When a neutral Hf vacancy (Vac<sub>Hf</sub>) (site 2 of 3) in Hf<sub>3</sub>TiVN<sub>5</sub> (#160) (relative to the pure elements, supercell of 40 atoms) is calculated with r²SCAN+D3(BJ) (remark: doubtful: it includes the strain energy of another functional's geometry), the defect formation energy is 1.36 eV.

We ran HISS on PdFe3CuNi2 (P1) and found that its N(E) within ~0.4 eV of E<sub>F</sub> is 0.268 states/eV per atom, its spin polarization near the Fermi level is -25.39 % and its maximum spin magnetic moment on a single atom is 3.307 μB.

We ran HISS on a (110)-oriented surface of BaPtPdAl<sub>2</sub> (#67) (d<sub>slab</sub> = 4.5 Å) and found that its calculated band gap is 0.00 eV.

When an In-on-Fe substitution (In<sub>Fe</sub>) (10-fold site) in Fe<sub>2</sub>Te (#164) (1 of 16 replaced) is calculated with HSE06+D3(BJ), the N(E) within ~0.4 eV of E<sub>F</sub> is 0.175 states/eV per atom, the spin polarization near the Fermi level is -45.62 %, the net spin magnetization integrated over the cell is 45.07 μB and the maximum spin magnetic moment on a single atom is 3.110 μB.

When Au<sub>5</sub>SnAs<sub>2</sub> (#71) is calculated with GGA-PBEsol, the formation energy is 0.08 eV per atom.

When the (10-10) surface of Sr2YS3 (P-3m1) (10.5 Å film) is calculated with HSE06 hybrid DFT, the work function Φ is 3.29 eV.

When Mn<sub>2</sub>Fe<sub>4</sub>CoNi<sub>5</sub> (#25) is calculated with HSE03, the N(E) within ~0.4 eV of E<sub>F</sub> is 0.426 states/eV per atom, the spin polarization near the Fermi level is -47.78 % and the maximum spin magnetic moment on a single atom is 3.741 μB.

We ran GGA-PBEsol on the (010) surface of MgAgCl3 (P21/m) (13.0 Å film) and found that its calculated band gap is 2.84 eV.

When VMoRu (P4/nmm) is calculated with BEEF-vdW, the calculated band gap is 0.00 eV.

When a neutral Pt vacancy (V<sub>Pt</sub>) (4-fold site) in PtPdSi (#8) (27-atom host supercell) is calculated with GGA-PBEsol, the average outward breathing displacement of the defect's nearest neighbours is -0.067 angstrom and the largest displacement magnitude among host-lattice atoms is 0.366 angstrom.

When a C-on-N substitution (C<sub>N</sub>) (site 3 of 3) in ordered W<sub>0.2</sub>Mo<sub>0.8</sub>N (#187) (1 of 20 replaced) is calculated with r2SCAN meta-GGA, the substitution energy is -0.26 eV.

We ran HSE06 hybrid DFT on a (11-20)-oriented surface of Cs<sub>2</sub>K<sub>2</sub>HgSb<sub>2</sub> (#166) (d<sub>slab</sub> = 6.1 Å) and found that its ionization potential (IP) is 2.62 eV.

We ran HSE06 hybrid DFT on an Al-on-Zn substitution (Al<sub>Zn</sub>) in ZnSnSi<sub>2</sub>O<sub>7</sub> (#15) (1 of 4 replaced) and found that its lattice parameter a is 6.528 angstrom, its b-axis length is 8.318 angstrom, its lattice constant c is 9.351 angstrom, its average of the 6 shortest interatomic distances from the doping site is 1.931 angstrom and its per-atom volume change ΔV/V<sub>0</sub> is -0.519 %.

We ran vdW-DF-cx on a Sb-on-Se substitution (Sb<sub>Se</sub>) (site 1 of 3) in Ag<sub>3</sub>PSe<sub>4</sub> (#31) (1 of 16 replaced) (remark: doubtful: it includes the strain energy of another functional's geometry) and found that its substitution energy is 0.93 eV.

We ran HSE06 hybrid DFT on a neutral Sm vacancy in SmBi2O4Br (P4/mmm) (32-atom cell) and found that its net spin magnetization integrated over the cell is 12.04 μB and its maximum spin magnetic moment on a single atom is 4.852 μB.

When a substitutional Zr impurity (Zr<sub>Pd</sub>) in face-centered cubic palladium (1 of 27 replaced) is calculated with MS-PBEl (remark: doubtful: it includes the strain energy of another functional's geometry), the substitution energy is -4.09 eV.